DFT results

Task: estimate the r²SCAN+D4 result for SbAsF8 [P21/m].
Answer: density 3.82 g/cm³ and energy above competing phases -5 meV/atom

In experiments on AgFeS2 (I-42d), the density is 4.53 g/cm³ (chalcopyrite).
Q: What does DFT-PBE give for chalcopyrite-type silver iron disulfide?
A: The density is 4.58 g/cm³, the energy above competing phases is 112 meV/atom and the cohesive energy is 3.68 eV/atom.

Task: estimate the DFT (r2SCAN) result for Li2NiAs [P4/nmm].
Answer: density 4.89 g/cm³, energy above competing phases 144 meV/atom, cohesive energy 3.15 eV/atom and states at Fermi level 0.43 per eV per atom

Q: What does DFT (r2SCAN) give for Mo3S3Br [R-3]?
A: The density is 5.53 g/cm³, the cohesive energy is 4.68 eV/atom and the states at Fermi level is 0.635 per eV per atom.

Q: What does DFT-PBE give for Ti2Al3C4 [P63/mmc]?
A: The density is 3.81 g/cm³, the cohesive energy is 6.20 eV/atom and the states at Fermi level is 0.15 per eV per atom.

Q: What does DFT (r2SCAN) give for MgHfSn [P63/mmc]?
A: The density is 8.43 g/cm³, the cohesive energy is 3.92 eV/atom and the states at Fermi level is 0.56 per eV per atom.

Q: What does DFT (r2SCAN) give for VSeS [P2_1/m]?
A: The density is 4.55 g/cm³, the energy above competing phases is 40 meV/atom, the cohesive energy is 4.32 eV/atom and the states at Fermi level is 0.33 per eV per atom.

Task: estimate the DFT (r2SCAN) result for U4Ir7Be6 [Im-3m] (no spin).
Answer: density 15.50 g/cm³, cohesive energy 6.00 eV/atom and states at Fermi level 1.34 per eV per atom

Task: estimate the DFT-PBE result for beryllium polyphosphate [I-42d].
Answer: density 2.38 g/cm³, energy above competing phases -109 meV/atom and cohesive energy 5.57 eV/atom

Q: What does r²SCAN+U give for RbCrCl3 [P4/mbm]?
A: The density is 3.18 g/cm³.

Experimentally, AlPO4 (phase not stated) has a density of 2618 kg/m³ (single crystal).
Q: What does DFT (r2SCAN) give for AlPO4 [Cmcm]?
A: The density is 3.49 g/cm³, the energy above competing phases is 55 meV/atom and the cohesive energy is 5.86 eV/atom.

Task: estimate the DFT (r2SCAN) result for MnCoB [Pmma].
Answer: density 7.45 g/cm³, energy above competing phases -42 meV/atom, cohesive energy 5.09 eV/atom and states at Fermi level 0.34 per eV per atom